formula  case  theory  remark  mean bond length in cation layer 1 (counted from the face with the higher vacuum level) [Å]  mean bond length in cation layer 2 (counted from the face with the higher vacuum level) [Å]  mean bond length in cation layer 3 (counted from the face with the higher vacuum level) [Å]  mean bond length in cation layer 4 (counted from the face with the higher vacuum level) [Å]  mean bond length in cation layer 5 (counted from the face with the higher vacuum level) [Å]  mean bond length in cation layer 6 (counted from the face with the higher vacuum level) [Å]
vacuum-separated HfO2 (100) slab containing 8 cation planes and constructed from the tetragonal structure (space group P42/nmc)  indexing cell: 3.6 × 3.6 × 5.2 Å, supercell: 2×1, surfaces: bare  r²SCAN+rVV10  not checked against measurements; it may have no barrier to the lower form; only metastable  2.052  2.133  2.138  2.141  2.139  2.156